Simulation summary

1. KNaSmTaO5 [P4/nmm], K vacancy: r2SCAN with HSE06 band edges (remark: further charges may be stable; 4f levels left out) (0/−1) CTL above the VBM 1.14 eV, (0/−1) CTL below the CBM 3.94 eV
2. ZrHfO4 [Pc, no. 7], complex of substitutional Al on the Hf site and substitutional Ta on the Hf site, ordered arrangement of the alloy atoms: hybrid DFT (HSE06) (remark: the host may rearrange around Al_Hf–Ta_Hf(+2)) (+2/+1) CTL above the VBM 0.40 eV, (+2/+1) CTL below the CBM 5.18 eV
3. hexagonal MoSi2, (0001) surface plane, MoSi2-terminated, with MoSi2 beneath: DFT (r2SCAN) direction-averaged surface stress (tensile positive) 2.0 N/m
4. Pt4Ni3Ta [I4/mmm, no. 139], (114) surface plane, Pt4Ni3Ta-terminated, with Pt4Ni3Ta beneath: DFT (r2SCAN) shift of the outer Ni atoms toward the vacuum, relative to the slab midplane -0.04 Å, shift of the outer Ta atoms toward the vacuum, relative to the slab midplane -0.14 Å